Calculated properties

With r²SCAN, we obtain for the (001) face of Ti2NiP5 in Pnma (P termination above P and Ti) a vertical relaxation of surface phosphorus (negative towards the centre of the slab) of -0.48 angstrom.
Calculations on S on O's site in Li2Mg2P3O9N in P213 (site 12b at 0.01 0.89 0.21, in equilibrium with the phases into which the crystal would decompose) with r2SCAN with HSE06 band edges (remark: further charges may be stable) yield an energy of defect formation with the Fermi level at the gap centre of 0.77 eV.
With r²SCAN, we obtain for the Ge–Ti antisite pair in Ru2TiGe in Fm-3m (charge: 0) an antisite pair formation energy (nearby sites) of 1.57 eV.
With HSE06, we obtain for the (011) surface of BeSiAsP in I212121 (ending in half a plane of As over Be, from the bulk band edges) an E_vac − E_VBM of 5.20 eV.